The (001) surface plane of HfZr2TiSi6Se2 in P4mm, No. 99 was studied in DFT-r2SCAN (remark: on the Si side of (001), next to Si), where its energy of H2's fragments side by side in r2SCAN equals -0.67 eV. Within DFT-r2SCAN, HoAlO3 perovskite is found to have a bulk modulus of 216 GPa. Within DFT-r2SCAN, the (0001) surface plane of CoPt in R-3m, No. 166 is found to have a surface energy of 1.02 J/m2. Within r²SCAN+U, the (010) surface plane of ZnNiSi2O6 in C2/c, No. 15 is found to have a surface energy of 0.98 J/m2.